## monoclinic HfO2 (P21/c), Ca on Hf's site next to Zr on Hf's site, charge -1, spin 1/2, about C1 symmetry, nucleus: Hf with 7 O at 2.04 to 2.24 Å, 3.2 Å from the atom with the most spin
r2SCAN on HSE06 geometries results
remark: this charge is never the stable one
Voronoi atomic spin population ρ: -0.003 electrons